hydroxylated monoclinic HfO2(001) surface (7.6 bridging OH/nm²), surface Hf atom (bonded to 6 O, and to Cl of the adsorbate; 1.1 Å below the adsorbate-free surface's top heavy atom) beside intact adsorbed BCl3, adsorbate coverage of 0.95 per nm²
functional: PBEsol ΔSCF on r2SCAN+rVV10 geometries
remark: its lab check passed, but had no case like this; less sure for a transition metal in a compound
Hf 4f7/2 binding energy shift relative to the substrate peak: 0.40 eV